Calculated properties

The (110) surface plane of Li2PtAl in #216 (film thickness 10.6 Å) was studied in r²SCAN+SOC, where its electronic DOS in a window of about ±0.2 eV centered on the Fermi energy equals 0.330 states/eV per atom.

Within PBEsol, Ag5Al3 in #160 is found to have an electronic DOS in a window of about ±0.2 eV centered on the Fermi energy of 0.275 states/eV per atom.

Within r²SCAN, the (11-20) surface plane of Ba2MgAu6Si in #166 (film thickness 10.1 Å) (remark: doubtful) is found to have an electronic DOS in a window of about ±0.2 eV centered on the Fermi energy of 0.400 states/eV per atom.

Within r²SCAN, a (010) film of MgIn3Sn2 (about 14 Å thick (on the ordered crystal's own axes), with Sb for the outermost Sn) (remark: doubtful) is found to have an electronic DOS in a window of about ±0.2 eV centered on the Fermi energy of 0.338 states/eV per atom.

Within PBEsol, the (10-10) surface plane of Sc4RhCu2Ga in #166 (film thickness 5.3 Å) is found to have an electronic DOS in a window of about ±0.2 eV centered on the Fermi energy of 0.804 states/eV per atom.

The (11-20) surface plane of IrB in #187 (film thickness 7.5 Å) was studied in PBEsol, where its electronic DOS in a window of about ±0.2 eV centered on the Fermi energy equals 0.472 states/eV per atom.

Within r²SCAN, a (0001) film of Fe (about 8 Å thick, with In for the outermost Fe) is found to have an electronic DOS in a window of about ±0.2 eV centered on the Fermi energy of 0.414 states/eV per atom, a spin polarization near EF of -18.49 % and a maximum spin magnetic moment on a single atom of 2.581 μ_B.

A sheet of SbSe in C2/m (3 layers) was studied in rev-vdW-DF2, where its electronic DOS in a window of about ±0.2 eV centered on the Fermi energy equals 0.109 states/eV per atom.

The (010) surface plane of Mg5La6Ag in #65 (film thickness 16.5 Å) was studied in PBEsol, where its electronic DOS in a window of about ±0.2 eV centered on the Fermi energy equals 1.208 states/eV per atom.

The (100) surface of LaNi2Si2 in P4/nmm (8.1 Å film) was studied in PBEsol, where its electronic DOS in a window of about ±0.2 eV centered on the Fermi energy equals 0.459 states/eV per atom.

Within HISS, a film, in (0001) orientation, of Rh2Ni3 (t_film ≈ 10 Å, surface ∥ parent {111}_cubic) is found to have an electronic DOS in a window of about ±0.2 eV centered on the Fermi energy of 0.378 states/eV per atom, a spin polarization near EF of -26.50 % and a maximum spin magnetic moment on a single atom of 1.041 μ_B.

The (010) surface plane of Ta2W4Mo in #8 (film thickness 11.2 Å) was studied in r²SCAN, where its electronic DOS in a window of about ±0.2 eV centered on the Fermi energy equals 0.586 states/eV per atom.

A (0001) film of MgAg3Zn3 (about 9 Å thick (on the ordered crystal's own axes)) was studied in vdW-DF, where its electronic DOS in a window of about ±0.2 eV centered on the Fermi energy equals 0.394 states/eV per atom.

Within HISS, the (010) surface plane of Zr2Co2Al in #71 (film thickness 10.4 Å) is found to have an electronic DOS in a window of about ±0.2 eV centered on the Fermi energy of 0.434 states/eV per atom.

The (100) surface plane of PtPd5 in #12 (film thickness 9.0 Å) was studied in optPBE-vdW, where its electronic DOS in a window of about ±0.2 eV centered on the Fermi energy equals 2.167 states/eV per atom.

Within PBEsol, the (110) surface of LaZrPd2 in P4/mmm (9.5 Å film) (remark: doubtful) is found to have an electronic DOS in a window of about ±0.2 eV centered on the Fermi energy of 0.933 states/eV per atom.